crystal  symmetry  method  remark  ω_max(Γ) [cm-1]
CdCu  Pm-3m, cubic  GGA-PBEsol  without LO-TO splitting  168